| Compound | Symmetry | Case | Method | Remark | E_form [eV/atom] | lab value |
|---|---|---|---|---|---|---|
| TaPtSe4 | P2/m | - | GGA-PBEsol | doubtful: it includes the strain energy of another functional's geometry | -0.46 | - |
| rock-salt ZnO | Fm-3m | - | LDA | doubtful: it includes the strain energy of another functional's geometry | -1.56 | ZnO (hexagonal, P63mc): formation enthalpy = -348 kJ/mol (293 K) |
| ordered Ge0.875Sn0.125 | P3m1 | - | PET-MAD-S 1.6 (machine-learned potential) | - | 0.04 | - |
| PtTiSi2 | Pmn21 | - | GGA-PBE | - | -0.61 | - |
| ZnB4Pb | Pmmm | - | GGA-PBE | doubtful: it includes the strain energy of another functional's geometry | 0.63 | - |
| Ag2PbGeO4 | P-3m1 | - | LDA | - | -0.79 | - |
| KCd4La | F-43m | - | GGA-PBEsol | - | -0.12 | - |
| Sc3SbTe6 | - | sheet | GGA-PBEsol | - | -0.90 | - |